DFT results

Formula  Symmetry  Functional  Calculated Eg,dir − Eg (GLLB-SC) [eV]
rhombohedral Ba3AlSnF5  R3m  GLLB-SC  0.67